{"formula": "Fr₂LaInBr₆", "sg": "Fm3̄m, #225", "xc": "r²SCAN + SOC", "hole-band spin splitting [meV]": 0.00, "valence-band spin-splitting constant [eV Å]": 0.00, "spin-splitting energy ΔE (CB) [meV]": 0.00, "conduction band spin splitting parameter αc [eV Å]": 0.00}
{"formula": "Sn2Se3", "sg": "Cc", "xc": "r²SCAN + SOC", "hole-band spin splitting [meV]": 36, "spin-splitting energy ΔE (CB) [meV]": 6}